First-principles data

SrAg2F4 (I4/mmm) by r²SCAN+rVV10 → ΔHf -2.5 eV/atom
SiSb4 (P-3m1) by r²SCAN+rVV10 → theoretical density 5.96 g/cm³, energy relative to competing phases 56 meV atom⁻¹, cohesive energy (E_coh) 3.14 eV/atom, D(EF) 0.16 per eV per atom
Ta₅B₂As (I4/mcm) by DFT (r2SCAN) → theoretical density 14.79 g/cm³, energy relative to competing phases -52 meV atom⁻¹, cohesive energy (E_coh) 7.58 eV/atom, D(EF) 0.20 per eV per atom
Ti5C2S (P63/mmc) by DFT (r2SCAN) → theoretical density 4.54 g/cm³, energy relative to competing phases 68 meV atom⁻¹, cohesive energy (E_coh) 6.15 eV/atom, D(EF) 0.48 per eV per atom